DFT results

reduced-density amorphous InGaZnO4 (ρ = 5.24 g cm⁻³), O atom (neighbours Zn at 1.91 Å (which has 4 O), Zn at 1.97 Å (4 O), In at 2.11 Å (6 O)), sample 3, generated by quenching, no defect introduced, smeared by 1 eV, energy axis anchored to the peak position measured for ZnO by r²SCAN with half a core hole (remark: not checked against measurements; a learned potential made the glass) -> cross section at the 1st of 4 maxima in the O K-edge NEXAFS spectrum 1.00 Mb, absolute height of the 2nd of 4 peaks in the oxygen K-edge absorption spectrum 0.99 Mb, peak absorption cross section σ_peak at the oxygen K edge (3rd peak out of 4) 0.73 Mb, photoabsorption cross-section σ at O K-edge peak 4 of 4 0.42 Mb